Simulation summary

| compound | symmetry | system | theory | result |
|---|---|---|---|---|
| intermetallic Pd₈AuSn₂ | Immm, orthorhombic | - | r²SCAN | V/N 16.6 Å^3/atom |
| Ga₂Al₄As₅Sb | R3, rhombohedral | - | HSE | theoretical maximum bandgap in the neighbourhood of the Fermi energy 1.431 eV; theoretical gap between the highest occupied and lowest unoccupied levels 1.431 eV |
| palladium copper germanide Pd₆Cu₅Ge | Cmmm, orthorhombic | (010) surface, thickness t = 6.3 Å | r²SCAN | specific surface energy 1.61 J/m² |
| (100)-oriented intermetallic TiTa surface | P4/nmm, tetragonal | thickness t = 4.9 Å | HSE | theoretical bandgap 0.00 eV |